Cd<sub>7</sub>S<sub>3</sub>Te<sub>4</sub> [Imm2] by BLYP (remark: doubtful: the gap is so narrow that the bands may be inverted) => hole mass (harmonic mean over directions) 0.147 m_e
ZrVNbN3 [P3m1] by GGA-PBEsol => formation energy -1.37 eV per atom
Rb<sub>2</sub>HOCl [P2<sub>1</sub>/m] by r2SCAN+D3(BJ)-ATM => static dielectric constant 5.8
TeSO<sub>4</sub> [Ima2] by GGA-PBEsol => electron effective mass 0.58 electron masses